Li3Mn4O8 (C2/m) / r2SCAN+U / volumetric mass density 4.23 g/cc / E_hull (compound itself excluded from the hull) 33 meV atom⁻¹
KLiMnTe₂ (I4̄m2, tetragonal) / DFT-r2SCAN / volumetric mass density 3.98 g/cc / E_hull (compound itself excluded from the hull) -10 meV atom⁻¹ / cohesive energy Ec 3.09 eV atom⁻¹
CrInO₃ (Pnma, orthorhombic) / DFT-r2SCAN / volumetric mass density 6.81 g/cc / E_hull (compound itself excluded from the hull) 44 meV atom⁻¹ / cohesive energy Ec 4.98 eV atom⁻¹
Be₂C₂Zr (P3̄m1, trigonal) / r2SCAN+rVV10 / volumetric mass density 4.72 g/cc / cohesive energy Ec 6.36 eV atom⁻¹ / electronic density of states at the Fermi level N(EF) 0.061 per eV per atom